## ordered Si₀.₂₅Ge₀.₇₅ in R3m, no. 160
DFT (PBE) results
calculated minimum direct energy gap: 0.221 eV

## GaAlS₃ in C2/m, no. 12
HSE06@PBE results
calculated minimum direct energy gap: 2.640 eV

## In2GaP3 in Imm2, -1.6% uniaxial strain along [010]
HSE06@PBE results
calculated minimum direct energy gap: 1.632 eV

## ordered WS₀.₇₅Se₁.₂₅ in P3m1, no. 156, +2% (0001) biaxial strain
PBE+D3(BJ) results
calculated minimum direct energy gap: 0.807 eV